Computed values

With DFT (r2SCAN), we obtain for YLiO2 (P6_3/mmc, No. 194) a ΔE_f of -3.12 eV atom⁻¹.

With SOGGA, we obtain for Sr3Au6Zn3AlGa2 (F222) a density of states within about 0.4 eV of the Fermi energy of 0.457 states/eV per atom.

With N12-SX, we obtain for In2AlP2As (I4/mmm, No. 139) a density of states within about 0.2 eV of the Fermi energy of 0.335 states/eV per atom.

Calculations on K2CdSnI6 (R3) (+1% biaxial strain in the (0001) plane) with DFT (r2SCAN) yield a V/N of 43.1 Å³ per atom.